Computed values

1. AgCaTeF (space group P4/nmm), uniaxial strain ε = -0.5% along [001]: WC calculated direct gap Eg,dir 1.239 eV